Computed values

Formula & Symmetry & Method & Result \\
\hline
FeCrV$_2$O$_8$ & C2/m, No. 12 & r²SCAN+U & ΔH$_f$ -2.21 eV/atom \\
Na$_2$PbThSe$_4$ & P2/m, No. 10 & r²SCAN+rVV10 & volume 27.5 Å3/atom \\
Sc3Ag3Ge2Si & P-62m & DFT-r2SCAN & Ge 4p electron count per atom (filled states) 3.5; occupied Ge 4p band centre relative to E$_F$ -2.88 eV; Si 3p electron count per atom (filled states) 3.6; occupied Si 3p band centre relative to E$_F$ -3.16 eV \\
Mg$_2$GaGe & P2$_1$/m, No. 11 & DFT-r2SCAN & compression modulus 58 GPa \\
Hf$_4$Ni$_{15}$Ga & P4/mmm, No. 123 & DFT-r2SCAN & total DOS at the Fermi energy calculated with SOC 0.24 per eV per atom \\
Ca$_2$SnSbN & P4/mmm, No. 123 & DFT-r2SCAN & σ$_{abs}$/V for a small spherical nanoparticle in water at λ = 400–700 nm 21 μm²/μm³; σ$_{abs}$/V for a small spherical nanoparticle in water at λ = 700–1350 nm 6.6 μm²/μm³ \\
MgMnTe$_4$ & P2$_1$/c, No. 14 & r²SCAN+rVV10 & Mn 3d electron count per atom (filled states) 5.4; normalized first moment of the occupied Mn 3d projected density of states about the VBM -3.56 eV; Te 5s electron count per atom (filled states) 1.9; normalized first moment of the occupied Te 5s projected density of states about the VBM -11.63 eV; Te 5p electron count per atom (filled states) 4.6; normalized first moment of the occupied Te 5p projected density of states about the VBM -3.23 eV \\
LaRh$_4$Bi$_{12}$ & Im$\bar{3}$, No. 204 & r²SCAN+rVV10 & La 5d electron count per atom (filled states) 2.0; La 4f electron count per atom (filled states) 0.2; occupied La 4f band centre relative to E$_F$ -1.41 eV; Rh 4d electron count per atom (filled states) 8.4; occupied Rh 4d band centre relative to E$_F$ -2.84 eV; Bi 6s electron count per atom (filled states) 1.8 \\
ZnFe$_4$F$_{12}$ & C2/m, No. 12 & r²SCAN+U & highest spin moment in any atom-centred sphere 4.05 μ_B; energy change from the most favourable altermagnetic order to the most favourable competing order -13 meV per magnetic atom \\
Cr$_3$Ta$_8$O$_{24}$ & Pmm2, No. 25 & r²SCAN+U & spontaneous magnetization 0.085 T; Fermi-level spin polarization -1 % \\
CsBeCl$_3$ & C2/m, No. 12 & r²SCAN+rVV10 & shear modulus μ 7.6 GPa; Young's modulus 19.7 GPa; ν 0.30; ρ 3.00 g/cm^3; bulk modulus of elasticity 15.9 GPa; universal anisotropy 0.56 \\
K$_3$PaU$_2$O$_9$ & P$\bar{3}$m1, No. 164 & DFT-HSE06 & calculated energy band gap 3.90 eV \\
ordered ZnTe$_{0.5}$Se$_{0.5}$ & P3m1, No. 156 & r²SCAN+rVV10 shifted to the HSE06 gap & n$_o$(589 nm) 2.76; refractive index along the c axis at 589 nm 2.93 \\
Ba$_2$V$_2$Te$_2$O$_{11}$ & P2$_1$/m, No. 11 & DFT-r2SCAN & ratio of bulk to shear moduli (K/G) 1.95; speed of longitudinal sound waves 3.99 km s⁻¹; v$_t$ 2.20 km s⁻¹; average speed of sound 2.46 km s⁻¹; Debye temp. 288 K; κ$_L$,min 0.73 W/(m·K) \\
NaEuP$_2$O$_7$ & P2$_1$/c, No. 14 & DFT-r2SCAN & Eu 5d electron count per atom (filled states) 1.1; normalized first moment of the occupied Eu 5d projected density of states about the VBM -3.51 eV; Eu 4f electron count per atom (filled states) 6.2; normalized first moment of the occupied Eu 4f projected density of states about the VBM -0.96 eV; P 3p electron count per atom (filled states) 1.1; normalized first moment of the occupied P 3p projected density of states about the VBM -5.14 eV \\
Ag$_5$SnSe$_5$ & C2/m, No. 12 & DFT-r2SCAN & ρλ along the worst axis 48.0 ×10⁻¹⁶ Ω m² \\